Computed values

## melt-quenched amorphous InGaZnO4 (quench rate 3 K/ps), O atom (neighbours Ga at 1.90 Å (which has 3 O), Zn at 1.97 Å (4 O), In at 2.19 Å (5 O), In at 2.32 Å (5 O); 2.32 Å from the defect) at an O vacancy (charge +1; the missing O was bonded to 1 In, 1 Ga and 2 Zn; nearest metals Ga at 1.6 Å, In at 2.1 Å, Zn at 2.5 Å, Zn at 2.5 Å and Zn at 3.7 Å)
DFT (r2SCAN) results
remark: not checked against measurements; a learned potential made the glass; this form is never the stable one in HSE06
¹⁷O isotropic hyperfine coupling constant: -69.0 MHz
principal ¹⁷O hyperfine coupling constant of smallest magnitude: -58.3 MHz
principal ¹⁷O hyperfine coupling constant of intermediate magnitude: -58.6 MHz
principal value of A(¹⁷O) with the largest magnitude: -90.1 MHz

## nitrogen substituting for oxygen in amorphous indium gallium zinc oxide (In:Ga:Zn = 1:1:2), at an O site originally bonded to Zn at 1.97 Å, Zn at 2.07 Å, In at 2.13 Å, In at 2.29 Å
DFT (r2SCAN) results
remark: a learned potential made the glass; not checked against measurements, and a related check on crystals missed; the RPA puts such levels lower in energy; one site in one model
(+1/−1) defect level below the bottom of the conduction band: 0.93 eV

## beta-Si3N4, oxygen substitutional on nitrogen (O_N), on the N site with 3 Si neighbours at a mean 1.73 Å, net spin 0 μB at charge +1 and 1 μB at charge 0
DFT (r2SCAN) results
remark: one charge is never the lowest (negative U); from an extrapolated curve; such values missed their lab check
Franck–Condon energy EFC in final charge state 0, from the ground-state geometry of initial charge state +1: 2.94 eV

## reaction Ta((CH3)3CN)(N(CH3)2)* → Ta(N(CH3)2)* + (CH3)3CN* on N-terminated ε-TaN(10-11)
r2SCAN+rVV10//rev-vdW-DF2 results
remark: the same calculation in rev-vdW-DF2 missed its lab check; the saddle has no imaginary mode on a rigid slab
activation energy from the adsorbed reactant: 1.03 eV

## initially bare wurtzite ZnO(10-10) after O → 2 F substitution of 6.0 O per nm², removal of one surface atom as ZnF2(g), 1.34 nm² cell
r2SCAN+rVV10 results
remark: not checked against measurements; an upper bound
E_rem, lowest value among the sites found, any ligands sourced from the surface: 3.92 eV

## gaseous Ta(NtBu)(NEt2)⁻, doublet, anion of: (tert-butylimido)(diethylamido)tantalum
ωB97X-D3(BJ) results
ZPE: 7.176 eV

## surface dissociation step H2(ad) → 2 H(ad) on iridium(111) with a pre-existing fluorine coverage of 7.8 atoms per nm², 1.03 nm² cell
harmonic transition-state theory on RPBE//rev-vdW-DF2 results
log10(k_rev/s⁻¹) at 300 °C, per site at unit coverages: 11.8
base-10 logarithm of the reaction probability per incident gas molecule at 300 °C, if not blocked by the layer: 0.0

## hexagonal Ru in No. 194, in hydrostatic tension
DFT (r2SCAN) results
lowest vibrational frequency of a small supercell at 6% average linear strain (rigid translations removed, imaginary shown as negative): 2.49 THz
lowest vibrational frequency of a small supercell at 8% average linear strain (rigid translations removed, imaginary shown as negative): 0.56 THz

## the gas-phase dissociative ionization e⁻ + ZnMe2(OMe2) → ZnMe(OMe2) + CH3⁺ + 2 e⁻
B2GP-PLYP-D3(BJ)//ωB97X-D3(BJ) results
remark: not checked against measurements
thermochemical threshold at 0 K: 12.91 eV

## amorphous HfO2 surface at a coverage of 6.7 OH per nm², N atom (bonded to 2 C and Sn; accepting an H bond from O) of intact adsorbed Sn(NMe2)4, coverage 0.84 per nm²
HSE06 ΔSCF on r2SCAN+rVV10 geometries results
remark: its lab check passed, but had no case like this; one small patch, and a learned potential made the glass; at best metastable, as a reacted form is lower; a bond of the surface opens
N 1s core-electron binding energy (CEBE) from the adsorbate-free substrate's vacuum level on a scale anchored to one measured line: 403.30 eV

## orthorhombic Si2N2O in No. 36, antimony substitutional on silicon (Sb_Si), charge 0, spin 1/2, about C1 symmetry, nucleus: Si with 1 O at 1.64 Å and 3 N at 1.71 to 1.73 Å, 3.09 Å from the atom with the most spin
PBEsol on HSE06 geometries results
remark: the isotropic part lacks core polarization
isotropic ²⁹Si hyperfine parameter A_iso: 8.58 MHz
b(²⁹Si) (A∥ = a + 2b): -0.98 MHz

## the aqueous cleavage of the B-O bond of B(OH)F-OSi(OH)3 (a cluster model of borosilicate glass) by OH⁻, 3 further explicit waters, etchant at 1 mol/L, associative path
r2SCAN-D4/SMD//B3LYP-D4 results
remark: this method missed its lab check
Gibbs free energy of association of the separated reactants into the reactant complex at 25 °C: -37.6 kJ/mol
Gibbs free energy of the first transition state (B-O bond formation and H transfer) relative to the separated reactants at 25 °C: -17.2 kJ/mol
Gibbs free energy of the intermediate (adduct) relative to the separated reactants at 25 °C: -69.8 kJ/mol
free energy of the second transition state (B–O bond breaking) relative to the isolated reactants at 25 °C: -10.8 kJ/mol
Gibbs free energy change from the separated reactants to the product complex at 25 °C: -60.3 kJ/mol

## bare monoclinic ZrO2(-111), ordered monolayer of the phosphonic acid C12H27O3P (R-PO(OH)2 → RPO3H* + H*, R = dodecyl, H* on a surface anion), 2.25 molecules per nm², 1 per cell
rev-vdW-DF2 results
remark: not checked against measurements; protons moved, so the layer isn't quite the equation's product
energy of reaction per attached molecule starting from the unfunctionalised substrate and the gas (negative if downhill): -4.15 eV
monolayer formation energy per unit area from the uncoated surface and the gas (negative if favourable): -9.4 eV/nm²

## amorphous In-Ga-Zn-O (In:Ga:Zn = 5:1:6), In atom (bonded to 4 O and 1 H; to 5 O without the defect; 2.15 Å from the defect) at an O vacancy holding one H (charge +1; as H on metal; the missing O was bonded to 2 In and 2 Zn; nearest metals Zn at 1.9 Å, In at 2.0 Å, In at 2.2 Å, Zn at 2.4 Å and Zn at 3.0 Å)
DFT (r2SCAN) results
remark: such values missed their lab check, which had only other elements; a learned potential made the glass
C_Q(¹¹⁵In): 318 MHz
quadrupolar asymmetry parameter ηQ: 0.61

## an isolated pair of neutral Ge and Pd atoms, lowest electronic state found, positive if the Pd end is positive
scalar-relativistic r2SCAN results
electric dipole moment μ(r = 0.7 Å): -2.43 D
electric dipole moment μ(r = 0.8 Å): -2.23 D
electric dipole moment μ(r = 0.9 Å): -1.67 D
electric dipole moment μ(r = 1 Å): -0.17 D
electric dipole moment μ(r = 1.1 Å): -1.65 D
electric dipole moment μ(r = 1.2 Å): -1.23 D

## Cl on O's site in amorphous In-Ga oxide (In:Ga = 1:2), at an O site originally bonded to Ga at 1.94 Å, Ga at 1.97 Å, In at 2.19 Å
HSE06 (relaxed in HSE06) results
remark: a learned potential made the glass; not checked against measurements; one site in one model
reaction energy for filling the oxygen vacancy with ½Cl2 (charge state 0 → +1, Fermi level at the CBM, negative if favorable): -2.37 eV
reaction energy for filling the oxygen vacancy with ½Cl2 (charge state +2 → +1, Fermi level at the CBM, negative if favorable): -1.69 eV

## S substituting for Si at the metastable form of the coincidence interface of C54 TiSi2(001) with N-terminated wurtzite AlN(000-1), one solute atom per 0.79 nm², matched at 4:9 surface cells, rotated by 0.1°, AlN strained by 2.5% and 1.9%, with a the shortest axis and c the longest
DFT (r2SCAN) results
remark: not checked against measurements; an idealized interface, with no sites tried inside the AlN; the clean interface may be only metastable; the conductor would break within itself first
bulk-to-free-surface segregation energy of a substitutional solute, bulk TiSi2 to TiSi2 fracture surface (negative ⇒ segregation favoured): -2.34 eV

## lone Na atom on free-standing graphene with a six-atom hole made by deleting a single ring
r2SCAN+rVV10 results
remark: this method missed its lab check
depth of the deepest binding site below the free-atom energy (positive if bound): 3.13 eV
energy of the Na atom at its global minimum site, bulk Na as reference: -2.00 eV
energy at the most stable site relative to an adatom on the pristine sheet: -2.21 eV

## NH3-promoted aqueous-phase hydrolysis of the Al-N linkage in the Al(OH)2(H2O)-NHAl(OH)2(H2O) cluster representing AlN, 3 further explicit waters, etchant at 1 mol/L, hydrolysis
r2SCAN-D4/SMD//B3LYP-D4 results
remark: this method missed its lab check; the metal has fewer neighbors than in many solids, so may react far more easily than its film; the metal may hold too few waters; ωB97M-V's barriers on metals are below measured ones; forms with a further bridge, which can be much lower, were left out
activation free energy at 25 °C (largest rise from the reactants or any earlier minimum): 46.8 kJ/mol
common logarithm of the transition-state theory (TST) rate per bond per second in 1 molar etchant at 25 °C: 4.6

## single S-for-Si substitution 3.0 Å under the mixed Co–Si termination of CoSi(100)
BEEF-vdW on rescaled rev-vdW-DF2 geometries results
remark: the same calculation in rev-vdW-DF2 missed its lab check on pure metals; the clean slab may be magnetic
incorporation energy of S in place of Si (vs. gaseous H2S less H2 for S, crystalline Si for the removed atom): 2.01 eV

## SiH4 adsorbed on bare rutile TiO2(110), coverage 0.87 per nm², intact
r2SCAN+rVV10 results
remark: at best metastable, as a reacted form is lower in r2SCAN+rVV10
surface preparation energy (distortion to the adsorption geometry): 0.03 eV
molecular deformation energy on adsorption: 0.01 eV
interaction energy of the deformed adsorbate and surface: -0.52 eV
nonlocal dispersion contribution to the adsorption energy: -0.21 eV
ZPE change on adsorption: 0.06 eV
harmonic wavenumber of the highest-frequency adsorbate mode: 2288 cm⁻¹

## cubic Ag in No. 225, (110) surface plane, unreconstructed
DFT (PBEsol) results
remark: not checked against measurements
workfunction: 4.28 eV
experiment: work function = 4.5 eV (single crystal, (110) face)

## cubic Ni in No. 225, interstitial helium atom (He_i), ferromagnetic, most stable site, He next to 4 Ni
RPBE results
shortest He-Ni interatomic distance: 1.79 Å
distance between the He atom and the closest Ni site of the perfect lattice: 1.54 Å

## elementary step CH2NH* → CH2N* + H* on the Si-terminated (210) surface of HfSi (cell with b < c < a)
r2SCAN+rVV10//rev-vdW-DF2 results
remark: the same calculation in rev-vdW-DF2 missed its lab check
activation energy from the adsorbed reactant: 1.11 eV
ETS − E(gas-phase reactant): -0.91 eV

## gas-phase dissociative electron attachment e⁻ + MgMe(OH) → Mg(OH) + CH3⁻
B2GP-PLYP-D3(BJ)//ωB97X-D3(BJ) results
remark: not checked against measurements
thermochemical threshold at 0 K: 2.70 eV

## *CH2NH2 → *CHNH2 + *H over Rh(111)
optB88-vdW//rev-vdW-DF2 results
remark: the same calculation in rev-vdW-DF2 missed its lab check
activation energy from the adsorbed reactant: 0.60 eV

## electron-attachment-induced dissociation of gaseous NbBr into Nb⁻ and a neutral bromine atom
CCSD(T)//ωB97X-D3(BJ) results
remark: not checked against measurements; includes a large, rough spin-orbit shift; an atom's spin-orbit lowering may be too small
thermochemical threshold at 0 K: 3.04 eV

## aqueous Si-O scission with HF as the etching species (SiF3-OSi(OSiH3)3 cluster for SiO2), 3 further explicit waters, etchant at 1 mol/L, associative path
r2SCAN-D4/SMD//B3LYP-D4 results
remark: this method missed its lab check; in ωB97M-V/SMD it lies below a neighboring minimum, so is no barrier from that side
ΔG(separated reactants → H-transfer TS3) at 25 °C: -6.0 kJ/mol

## bare Si(100), with buckled dimers (p(2×2)), C atom (bonded to H and 2 C; one of 4 alike) of intact adsorbed MgCp2, coverage 0.85 per nm²
HSE06 ΔSCF on r2SCAN+rVV10 geometries results
remark: not checked against measurements; partly dissociated, with a bond stretched by over 18%; less sure, as electrons probably drifted into a level that the hole pulls down
C 1s core-level shift (CLS) referenced to the C atom with H, 2 C and Mg neighbors in an isolated MgCp2 molecule: -0.56 eV

## loss of Cl⁻ from gaseous OsO2Cl2⁻ to give OsO2Cl
ωB97M-V//ωB97X-D3(BJ) results
remark: not checked against measurements
ΔE_diss(0 K): 1.81 eV

## α-quartz SiO2 in P3221, interstitial H next to interstitial O, charge 0, spin 1/2, about C1 symmetry
PBEsol on HSE06 geometries results
spin population summed over all H atoms: 0.01 electrons
spin population summed over all O atoms: 0.99 electrons
spin population summed over all Si atoms: -0.01 electrons

## asymmetric coincidence-site-lattice GB in bcc W, Σ = 75, 52.2°, (3 -4 0)/(2 -11 10), with O interstitial, site ranked 2 of 117 from the most stable by a learned potential, 0.66 solute atoms per nm²
DFT (r2SCAN) results
nearest-neighbor O-W distance (shortest): 2.06 Å
QTAIM (Bader) atomic charge of the O solute: -1.28 e
Voronoi polyhedron volume of the O impurity: 12.8 Å³